{"compound": "MgZnO2", "space_group": "I41/amd", "method": "DFT (r2SCAN)", "energy of formation [eV per atom]": -2.26}
{"compound": "YPaRu₂", "space_group": "Fm-3m, cubic", "method": "DFT (r2SCAN)", "energy of formation [eV per atom]": -0.39}
{"compound": "LiYTe₂", "space_group": "R-3m, rhombohedral", "method": "r2SCAN+rVV10", "energy of formation [eV per atom]": -1.53}
{"compound": "ordered K₀.₅Na₁.₅ThP₂", "space_group": "P-3m1, trigonal", "method": "DFT (r2SCAN)", "energy of formation [eV per atom]": -0.99}
{"compound": "DyNiB4", "space_group": "I4/mmm", "method": "DFT (r2SCAN)", "energy of formation [eV per atom]": -0.65}
{"compound": "ordered LiBa₀.₅Ca₀.₅H₃", "space_group": "Cm, monoclinic", "method": "DFT-PBEsol", "energy of formation [eV per atom]": -0.54}
{"compound": "CsZnCl3", "space_group": "P63/mmc", "method": "r2SCAN+rVV10", "energy of formation [eV per atom]": -1.86}
{"compound": "P4O6", "space_group": "I-43m", "method": "DFT (r2SCAN)", "energy of formation [eV per atom]": -1.58, "measured": "P4O6 (P21/m): formation enthalpy -1640 kJ/mol (298 K, relative to white phosphorus)"}